{"formula": "gas-phase dissociative electron attachment e⁻ + OEt → C2H5⁻ + O", "case": "parent molecule: ethoxyl radical", "xc": "ωB97M-V//ωB97X-D3(BJ)", "remark": "not checked against measurements; a structure keeps a stray imaginary mode", "thermochemical threshold energy at 0 K [eV]": 4.27}
{"formula": "bare CoSi2(111), ending in a Si-Co-Si trilayer", "case": "surface Si atom (bonded to 4 Co and 2 Si, and to O of the adsorbate; 3.1 Å below the adsorbate-free surface's top heavy atom) beside reacted O3 (split into 2 × O (on Si) and O (on Co and Si)), coverage 0.91 per nm²", "xc": "RPBE ΔSCF on r²SCAN+rVV10 geometries", "remark": "its lab check passed, but had no case like this; other products may be lower", "core-level Si 2p3/2 binding energy (from the Fermi level, calibrated to one measured line) [eV]": 100.12, "core-level Si 2p3/2 binding-energy shift (relative to the substrate's own line) [eV]": 0.63}
{"formula": "bare C54-TiSi2(001)", "case": "tricarbonyl(trimethylenemethane)ruthenium adsorbed on a full inhibitor layer of butanal (bound by butanal → C4H7O* + H*; 3.8 per nm²), less one molecule per cell,, 1.57 nm² cell", "xc": "transition-state theory on r²SCAN+rVV10", "remark": "not checked against measurements; the inhibitors move aside, over an unknown barrier; the slab has a lower form; with estimated vibrations", "Arrhenius activation energy of molecular desorption (250 °C) [eV]": 0.68, "log10 of the prefactor of molecular desorption in s⁻¹ (250 °C)": 17.6, "log10 of the rate constant of molecular desorption in s⁻¹ (150 °C)": 9.5, "log10 of the rate constant of molecular desorption in s⁻¹ (250 °C)": 11.0, "log10 of the rate constant of molecular desorption in s⁻¹ (350 °C)": 12.1}
{"formula": "pristine Cu(111)", "case": "ordered monolayer of the alcohol C12H26O (R-OH → RO* + ½ H2, R = dodecyl), 1-molecule cell, 4.55 molecules/nm²", "xc": "rev-vdW-DF2", "number of gauche bonds in the tails [per cell]": 0, "mean number of bonds to the surface [per molecule]": 3, "mean bond length from the molecule's O to the surface's Cu [Å]": 2.04}
{"formula": "pseudomorphic Ti on Au(100)", "xc": "r²SCAN+rVV10", "biaxial misfit strain (positive if stretched) (against fcc (100) at the same volume per atom) [%]": 0.1}
{"formula": "theta-alumina", "case": "point defect Vac_O, minimum-energy configuration at every charge state", "xc": "HSE", "remark": "the supercell may bias an open shell's anisotropy; not checked against measurements", "change in formation energy at a hydrostatic volume change of -1.5% (charge -1, Fermi level at the valence band top) [meV]": 17, "change in formation energy at a hydrostatic volume change of +1.5% (charge -1, Fermi level at the valence band top) [meV]": -25, "change in formation energy at -2% biaxial strain in the (001) plane (charge -1, Fermi level at the valence band top) [meV]": -66, "change in formation energy at -1% strain under uniaxial stress along [100] (charge -1, Fermi level at the valence band top) [meV]": 16, "change in formation energy at +1% strain under uniaxial stress along [100] (charge -1, Fermi level at the valence band top) [meV]": -19}
{"formula": "amorphous Ga2O3", "case": "Ga atom (bonded to 5 O; 3.68 Å from the defect) at an O vacancy holding two H (charge +2; as one H on metal and a hydroxyl; the missing O was bonded to 3 Ga; nearest metals Ga at 1.8 Å, Ga at 1.8 Å, Ga at 2.6 Å, Ga at 3.1 Å and Ga at 3.5 Å)", "xc": "r²SCAN", "remark": "such values missed their lab check; a learned potential made the glass", "quadrupole coupling C_Q of ⁷¹Ga [MHz]": -17.1, "field-gradient asymmetry η": 0.66}
{"formula": "4-layer stack of BN in Ab Bc Ca Ab stacking", "case": "stacking listed bottom to top, anions in uppercase, symmetric dual-gate doping, electronic temperature 300 K, fixed atomic positions", "xc": "rev-vdW-DF2 with spin-orbit coupling", "remark": "not checked against measurements", "share of the carriers on layer 1 from the bottom with 3×10¹³ holes per cm²": 0.59, "share of the carriers on layer 2 from the bottom with 3×10¹³ holes per cm²": 0.13, "share of the carriers on layer 3 from the bottom with 3×10¹³ holes per cm²": 0.08, "share of the carriers on layer 4 from the bottom with 3×10¹³ holes per cm²": 0.20, "share of the carriers on layer 1 from the bottom with 1×10¹³ holes per cm²": 0.80, "share of the carriers on layer 2 from the bottom with 1×10¹³ holes per cm²": 0.15}